Simulation summary

orthorhombic (Pca2_1) Hf$_{0.5}$Zr$_{0.5}$O$_2$(111) ferroelectric capacitor with N-terminated MoN(0001) electrodes at zero bias, 6 cation planes thick, ordered alloy, NiAs-type MoN strained to fit the film, abrupt single-domain model, polarization counted from cubic fluorite, at the interface that the polarization points away from
functional: r²SCAN+rVV10
remark: not checked against measurements; the electrode is strained by up to 5.4%; an electrode reconstructed
number of contacts per unit area between film O and electrode N atoms: 4.4 per nm²
shortest contact distance between film O and electrode N atoms: 1.33 Å
mean contact distance d(O_film–N_electrode): 1.34 Å
number of contacts per unit area between film Zr and electrode N atoms: 4.4 per nm²
shortest contact distance between film Zr and electrode N atoms: 2.42 Å
mean contact distance d(Zr_film–N_electrode): 2.50 Å